Crystal & Symmetry & Method & Result \\
\hline
CLa$_4$S$_2$Se & P2/m, No. 10 & r²SCAN+rVV10 & interband imaginary permittivity ε″ at 3 eV 3.1; interband imaginary permittivity ε″ at 5 eV 5.8 \\
Al$_2$BaSn$_2$Sr$_2$ & Immm, No. 71 & r2SCAN meta-GGA & interband imaginary permittivity ε″ at 3 eV 12; interband imaginary permittivity ε″ at 5 eV 5.6 \\
Nb$_2$NiSi$_2$ & C2/m, No. 12 & r2SCAN meta-GGA & interband imaginary permittivity ε″ at 0.5 eV 68; interband imaginary permittivity ε″ at 0.75 eV 46; interband imaginary permittivity ε″ at 1 eV 39; interband imaginary permittivity ε″ at 1.25 eV 29; interband imaginary permittivity ε″ at 1.5 eV 27; interband imaginary permittivity ε″ at 2 eV 22 \\
AgSnZr$_2$ & P4/mmm, No. 123 & r2SCAN meta-GGA & interband imaginary permittivity ε″ at 0.5 eV 64; interband imaginary permittivity ε″ at 0.75 eV 33; interband imaginary permittivity ε″ at 1 eV 26; interband imaginary permittivity ε″ at 1.25 eV 19; interband imaginary permittivity ε″ at 1.5 eV 17; interband imaginary permittivity ε″ at 2 eV 12 \\
Pd3Pt2In & P21/m & r2SCAN meta-GGA & interband imaginary permittivity ε″ at 3 eV 11; interband imaginary permittivity ε″ at 5 eV 5.1 \\
RhRu$_3$Y$_4$ & Pmmm, No. 47 & r2SCAN meta-GGA & interband imaginary permittivity ε″ at 0.5 eV 40; interband imaginary permittivity ε″ at 0.75 eV 18; interband imaginary permittivity ε″ at 1 eV 12; interband imaginary permittivity ε″ at 1.25 eV 10; interband imaginary permittivity ε″ at 1.5 eV 11; interband imaginary permittivity ε″ at 2 eV 11 \\
Cu$_4$ScZn$_4$ & I4/mmm, No. 139 & r2SCAN meta-GGA & interband imaginary permittivity ε″ at 3 eV 11; interband imaginary permittivity ε″ at 5 eV 7.1 \\
AgAuO$_4$Pd$_2$ & P2/m, No. 10 & r2SCAN meta-GGA & interband imaginary permittivity ε″ at 3 eV 7.8; interband imaginary permittivity ε″ at 5 eV 6.7 \\
GeLaPd & P$\bar{6}$m2, No. 187 & r2SCAN meta-GGA & interband imaginary permittivity ε″ at 0.5 eV 39; interband imaginary permittivity ε″ at 0.75 eV 25; interband imaginary permittivity ε″ at 1 eV 14; interband imaginary permittivity ε″ at 1.25 eV 12; interband imaginary permittivity ε″ at 1.5 eV 17; interband imaginary permittivity ε″ at 2 eV 10 \\
La$_2$Ni$_3$Zn & Fmmm, No. 69 & r2SCAN meta-GGA & interband imaginary permittivity ε″ at 0.5 eV 57; interband imaginary permittivity ε″ at 0.75 eV 39; interband imaginary permittivity ε″ at 1 eV 32; interband imaginary permittivity ε″ at 1.25 eV 33; interband imaginary permittivity ε″ at 1.5 eV 29; interband imaginary permittivity ε″ at 2 eV 24 \\
Ag$_2$YZn$_2$ & C2/m, No. 12 & r2SCAN meta-GGA & interband imaginary permittivity ε″ at 3 eV 12; interband imaginary permittivity ε″ at 5 eV 5.7 \\
AgPt$_2$Zr & P4/mmm, No. 123 & r2SCAN meta-GGA & interband imaginary permittivity ε″ at 0.5 eV 6.8; interband imaginary permittivity ε″ at 0.75 eV 6.5; interband imaginary permittivity ε″ at 1 eV 11; interband imaginary permittivity ε″ at 1.25 eV 16; interband imaginary permittivity ε″ at 1.5 eV 16; interband imaginary permittivity ε″ at 2 eV 20 \\
TaWMoCr & F-43m & r2SCAN meta-GGA & interband imaginary permittivity ε″ at 3 eV 24; interband imaginary permittivity ε″ at 5 eV 13 \\
Cu$_4$Pd$_7$Sn & P$\bar{3}$m1, No. 164 & r2SCAN meta-GGA & interband imaginary permittivity ε″ at 3 eV 9.0; interband imaginary permittivity ε″ at 5 eV 5.4 \\
AgInBi & F-43m & r²SCAN+rVV10 & interband imaginary permittivity ε″ at 3 eV 6.6; interband imaginary permittivity ε″ at 5 eV 4.7 \\
AlHf$_2$Mn & P4/mmm, No. 123 & r2SCAN meta-GGA & interband imaginary permittivity ε″ at 3 eV 27; interband imaginary permittivity ε″ at 5 eV 11 \\
Al$_3$Pt$_2$Sr & C2/m, No. 12 & r2SCAN meta-GGA & interband imaginary permittivity ε″ at 3 eV 6.1; interband imaginary permittivity ε″ at 5 eV 6.2 \\
Ag$_3$BaPd$_2$ & P6/mmm, No. 191 & r2SCAN meta-GGA & interband imaginary permittivity ε″ at 3 eV 8.7; interband imaginary permittivity ε″ at 5 eV 3.7 \\
Sr2Pd3BiSb4 & P-4m2 & r²SCAN+rVV10 & interband imaginary permittivity ε″ at 3 eV 13; interband imaginary permittivity ε″ at 5 eV 8.3 \\
Ba4GeSI2 & P2/m & r²SCAN+rVV10 & interband imaginary permittivity ε″ at 0.5 eV 3.2; interband imaginary permittivity ε″ at 0.75 eV 3.7; interband imaginary permittivity ε″ at 1 eV 4.2; interband imaginary permittivity ε″ at 1.25 eV 3.9; interband imaginary permittivity ε″ at 1.5 eV 3.8; interband imaginary permittivity ε″ at 2 eV 3.3 \\
Ca2Ag3Zn & Fmmm & r2SCAN meta-GGA & interband imaginary permittivity ε″ at 0.5 eV 33; interband imaginary permittivity ε″ at 0.75 eV 11; interband imaginary permittivity ε″ at 1 eV 13; interband imaginary permittivity ε″ at 1.25 eV 23; interband imaginary permittivity ε″ at 1.5 eV 16; interband imaginary permittivity ε″ at 2 eV 8.3 \\
Au$_2$InLu$_2$ & P4/mbm, No. 127 & r2SCAN meta-GGA & interband imaginary permittivity ε″ at 3 eV 13; interband imaginary permittivity ε″ at 5 eV 5.1 \\
SnSr & Cmcm, No. 63 & r2SCAN meta-GGA & interband imaginary permittivity ε″ at 0.5 eV 7.1; interband imaginary permittivity ε″ at 0.75 eV 7.9; interband imaginary permittivity ε″ at 1 eV 5.8; interband imaginary permittivity ε″ at 1.25 eV 3.9; interband imaginary permittivity ε″ at 1.5 eV 9.3; interband imaginary permittivity ε″ at 2 eV 20 \\
CuGe$_2$Rh & Pmc2$_1$, No. 26 & r2SCAN meta-GGA & interband imaginary permittivity ε″ at 0.5 eV 57; interband imaginary permittivity ε″ at 0.75 eV 55; interband imaginary permittivity ε″ at 1 eV 35; interband imaginary permittivity ε″ at 1.25 eV 32; interband imaginary permittivity ε″ at 1.5 eV 27; interband imaginary permittivity ε″ at 2 eV 22 \\